First-principles data

FeNiO2 [C2/m], +2% biaxial strain in the (100) plane, other dimensions held by DFT-PBE -> mean nearest-neighbour distance 2.107 Å, shortest O nearest-neighbour distance 2.098 Å, d_max from O to its first coordination shell 2.188 Å
BaAlGaO3H2 [P-62c], on the lattice of BaAlGaO3F2 by DFT-PBEsol -> mean nearest-neighbour distance 1.926 Å, average of the 2 shortest interatomic distances from the H site 2.051 Å
Ba2Sb [I4/mmm], +5.4% shear strain between [110] and [001] by DFT-PBE -> mean nearest-neighbour distance 3.576 Å, shortest Sb nearest-neighbour distance 3.545 Å, d_max from Sb to its first coordination shell 3.949 Å
NaFeO2 [C2/m], +1.5% biaxial strain in the (001) plane, other dimensions held by DFT-PBE -> mean nearest-neighbour distance 2.147 Å, shortest O nearest-neighbour distance 2.059 Å, d_max from O to its first coordination shell 2.126 Å
MgZn13 [Fm-3c], on the lattice of NaZn13 by DFT-PBEsol -> mean nearest-neighbour distance 2.587 Å, average of the 24 shortest interatomic distances from the Mg site 3.494 Å
B2 NiGa [Pm-3m], -3% biaxial strain in the (110) plane, other dimensions held by DFT-PBEsol -> mean nearest-neighbour distance 2.414 Å, shortest Ni nearest-neighbour distance 2.414 Å, d_max from Ni to its first coordination shell 2.464 Å
TiSSe, 2D form, on the lattice of MoSSe by DFT-PBEsol -> mean nearest-neighbour distance 2.400 Å, thickness excluding van der Waals radii 3.207 Å, average of the 6 shortest interatomic distances from the Ti site 2.429 Å
NbWMo2Ge8 [Pmmm], +2% uniaxial strain along [100], other dimensions held by DFT-PBEsol -> mean nearest-neighbour distance 2.695 Å, shortest Mo nearest-neighbour distance 2.709 Å, d_max from Mo to its first coordination shell 2.775 Å
ordered Sc0.6Al0.4N [R-3m], +2.4% biaxial strain in the (0001) plane, other dimensions held by DFT-PBE -> mean nearest-neighbour distance 2.192 Å, shortest Al nearest-neighbour distance 2.151 Å, d_max from Al to its first coordination shell 2.153 Å
Sn4PtSe10 [P-3m1], +3% uniaxial strain along [11-20], other dimensions held by r2SCAN+rVV10 -> mean nearest-neighbour distance 2.670 Å, shortest Pt nearest-neighbour distance 2.534 Å, d_max from Pt to its first coordination shell 2.557 Å
CdNi2O4 [Fd-3m], +1.5% biaxial strain in the (110) plane, other dimensions held by DFT-PBEsol -> mean nearest-neighbour distance 1.992 Å, shortest O nearest-neighbour distance 1.960 Å, d_max from O to its first coordination shell 2.166 Å
ScB3N4 [Imm2], on the lattice of AlB3N4 by r2SCAN+rVV10 -> mean nearest-neighbour distance 1.485 Å, average of the 3 shortest interatomic distances from the Sc site 1.750 Å